Calculated properties

According to DFT-r2SCAN, wurtzite InP has a structural energy difference, rocksalt (RS) minus this structure of 272 meV per atom.
According to r2SCAN+rVV10, AlN has a structural energy difference, rocksalt (RS) minus this structure of 148 meV per atom.
According to r2SCAN+rVV10, YN (P63/mmc) has a structural energy difference, rocksalt (RS) minus this structure of -129 meV per atom.
At the DFT-r2SCAN level, LiI (P63mc) (type: rock salt) shows a structural energy difference, rocksalt (RS) minus this structure of 23 meV per atom.